GaAl₃BAs₅ in #160 by r2SCAN+D4 → direction-averaged hole mass mh (harmonic mean) 0.188 m_0
1T-TaS₂ in #164, Pb substitutional on Ta, 5.56% Pb substitution by HSE06+D3(BJ) (remark: doubtful: the cells may differ in a second way, such as a distortion that only some of them made, so their differences needn't come from the stated change) → N(E) within ~0.4 eV of EF 0.284 states/eV per atom
Nb₂Pt₉Al in #123 by DFT-r2SCAN → N(E) within ~0.4 eV of EF 0.695 states/eV per atom
(112̄0)-oriented CaY₂Te₃ surface in #164, film thickness 8.7 Å by SevenNet-0 (machine-learned potential) → specific surface energy 0.37 J m-2
K2TeBr4I2 in C2/m, (001) surface, 19.3 Å film by DFT-r2SCAN → electron affinity (EA) 4.00 eV
weberite-type Gd₃TaO₇ in #20 by DFT-PBEsol → largest local magnetic moment (spin contribution) 6.868 μB
In4Se3S in Pm, sheet, 2 layers by DFT (LDA) (remark: doubtful) → electron affinity (EA) 4.99 eV
(001)-oriented Ti₆TaCo₅ surface in #71, film thickness 18.9 Å by DFT-r2SCAN (remark: doubtful) → N(E) within ~0.2 eV of EF 0.709 states/eV per atom, spin polarisation of the electronic states near the Fermi level 10.49 %, largest local magnetic moment (spin contribution) 1.390 μB
Ag₂HgGeTe₄ in #82, Pt substitutional on Ag (site 1 of 2), 1 in every 8 substituted by MS-B86bl (remark: doubtful: it includes the strain energy of another functional's geometry) → substitution energy E_sub 0.35 eV
IrNiSi₄ in #166, Sb substitutional on Si (4-fold site), 1 in every 16 substituted by r2SCAN+SOC → N(E) within ~0.4 eV of EF 0.231 states/eV per atom
Ga₇P₅As₂ in #44, Zn substitutional on Ga (site 4 of 4), 1 in every 14 substituted by DFT-r2SCAN → a 3.877 Å, b-axis length 27.37 Å, c 5.506 Å, average distance from the dopant site to its 4 nearest neighbors 2.400 Å, ΔV_atom/V_atom -0.276 %
ThSb, (110)-oriented slab, about 11 Å thick, with gadolinium in place of the outermost thorium by DFT-PBEsol → N(E) within ~0.2 eV of EF 0.951 states/eV per atom, spin polarisation of the electronic states near the Fermi level -12.72 %, largest local magnetic moment (spin contribution) 6.948 μB
SnPtO4, sheet by MS-B86bl → E_vac − E_VBM 7.19 eV
Fe2Pd2Ni3Pt3 in P1 by EAM (force field) → bulk modulus K 203 GPa
RbH₂OF in #62, Cl substitutional on F, 1 in every 8 substituted by DFT-HSE06 → calculated largest Eg near the Fermi energy 6.755 eV, calculated energy of the lowest unoccupied state relative to the highest occupied state 6.755 eV
Pt₅Ni₄ in #12 by mBEEF → calculated bandgap energy 0.00 eV
(110)-oriented Zr₂AgIn surface in #123, film thickness 4.4 Å by DFT-r2SCAN → mean NN distance 2.900 Å, vertical distance between the film's topmost and bottommost nuclei 2.475 Å, minimum distance between any two atoms 2.803 Å
Ag₂TeO₃ in #14 by DFT-HSE06 → calculated minimum direct band gap 3.276 eV
Mg₃Cd₂Zn₃O₈ in #6, Al substitutional on Zn (site 3 of 3), 1 in every 6 substituted by DFT-HSE06 → calculated largest Eg near the Fermi energy 2.026 eV, calculated energy of the lowest unoccupied state relative to the highest occupied state 0.000 eV
Sc3GaN4 in C2/m by HSE12+SOC → calculated minimum direct band gap 2.737 eV
TaNb₂W₄Mo in #47, neutral Mo vacancy defect, supercell of 32 atoms by DFT-PBEsol → N(E) within ~0.4 eV of EF 0.628 states/eV per atom
Sr2InSbO6 in P21/c, S substituting for O (site 3 of 3), 1 in 24 by SevenNet-0+D3(BJ) (machine-learned potential) → substitution energy E_sub 3.27 eV
rhombohedral Al4C3 in R-3m, Mn substituting for Al (site 2 of 2), 1 in 16 by DFT-PBEsol → substitution energy E_sub 1.84 eV
Cd₃In₂O₆ in #160, Ga substitutional on In (5-fold site), 1 in every 6 substituted by DFT-r2SCAN → a 3.510 Å, c 45.17 Å, average distance from the dopant site to its 5 nearest neighbors 1.931 Å, ΔV_atom/V_atom -2.440 %
Mg₄TeSe₃ in #221 by DFT-PBEsol → onset of the high-absorption region (α ≥ 10/μm) 3.161 eV, reflectivity at 589 nm 26.05 %, n(589 nm) 3.085, Im(ñ) at 589 nm 0.027, n(193 nm) 2.102, Im(ñ) at 193 nm 2.586
(110)-oriented Ir₄Co₅ surface in #139, film thickness 11.0 Å by DFT-r2SCAN → work function 4.78 eV
CsI2Br in Pnma, (010) surface, 13.1 Å film by TM → electron affinity (EA) 3.62 eV
MnGaAl in #38, Sn substitutional on Al (site 1 of 2), 1 in every 12 substituted by HSEsol (remark: doubtful: the cells may be in different spin or electronic states, so their differences needn't come from the stated change) → N(E) within ~0.4 eV of EF 0.311 states/eV per atom, spin polarisation of the electronic states near the Fermi level -10.59 %, total magnetic moment per cell 27.64 μB, largest local magnetic moment (spin contribution) 3.116 μB
TiPd₂ in #139, Au substitutional on Pd, 1 in every 18 substituted by MS2 (remark: doubtful: it includes the strain energy of another functional's geometry) → substitution energy E_sub -0.01 eV
(112̄0)-oriented Ti₄SiC₂As surface in #187, film thickness 6.2 Å by DFT-PBEsol → calculated bandgap energy 0.00 eV
LiGaMn₂O₆ in #146, neutral O vacancy defect (site 1 of 2), 40-atom simulation cell, with respect to the elemental phases by DFT-PBEsol → E_f 3.87 eV
(001)-oriented RbCuTe₃ surface in #15, film thickness 15.4 Å by DFT-HSE06 → work function 4.99 eV